| Formula | Symmetry | Case | Functional | Calculated electronic band gap [eV] |
|---|---|---|---|---|
| CsKAuP | P21/m | at 2 GPa | PBEsol+D3(BJ) | 0.75 |